[r2SCAN ΔSCF] low-density amorphous InGaZnO4 (5.24 g/cm³), O atom (neighbours In at 2.11 Å (which has 6 O), In at 2.16 Å (5 O), In at 2.17 Å (6 O), In at 2.37 Å (6 O)), sample 8, generated by quenching, no defect introduced (remark: not checked against measurements; a learned potential made the glass): O 1s core-level binding energy shift relative to the O average in the defect-free film = -0.22 eV
[DFT-HSE06] interstitial F in a stack of orthorhombic Hf0.5Zr0.5O2 between TiN(111) electrodes with 5.6 more O per nm², 7.9 Å from the electrode's outer plane at interface 1, in the orthorhombic Hf0.5Zr0.5O2, 6.3×10¹³ per cm² (remark: one site in one model; run without spin; only one void was searched; not checked against measurements): formation energy with EF at the electrode Fermi level, relative to F2 molecules = -4.05 eV
[rev-vdW-DF2] Al/Co-terminated CoAl(110) with adsorbed CH3CCHCCH2: sum of net atomic Bader charges over the adsorbate = -1.32 e, work function change upon adsorption at one adsorbate per 0.91 nm² = -0.61 eV, largest harmonic frequency of the adsorbed species = 3009 1/cm
[DFT-r2SCAN] Σ37 (743)[-111] symmetric tilt grain boundary in diamond-cubic Si (remark: not checked against measurements; may depend on the cell's size): GB energy = 0.888 J m⁻², interfacial excess volume per unit area = 0.11 Å